First-principles data

We ran DFT (PBEsol) on monoclinic Sr4CdHgP2As2 [Pm] and found that its bulk modulus B0 is 36 GPa.

We ran DFT (PBEsol) on monoclinic Ca2Zn3Al [Cm] and found that its bulk modulus B0 is 52 GPa.

When tetragonal LaTaGe [P4/nmm] is calculated with PET-OMat-S (machine-learned potential), the bulk modulus B0 is 52 GPa.

We ran HSE06 hybrid DFT on tetragonal Ta3In [P4/mmm] and found that its bulk modulus B0 is 171 GPa.

We ran DFT (PBEsol) on cubic BaSrInAsO6 [F-43m] and found that its bulk modulus B0 is 153 GPa.

We ran PET-MAD-S 1.6 (machine-learned potential) on tetragonal Hf4RhCu [P4/mmm] and found that its bulk modulus B0 is 121 GPa.

We ran EAM (force field) on rhombohedral Ta3Mo4 [R-3m] and found that its bulk modulus B0 is 228 GPa.

When tetragonal HfZrGe2As2 [P4mm] is calculated with MACE-MPA-0 (machine-learned potential), the bulk modulus B0 is 113 GPa.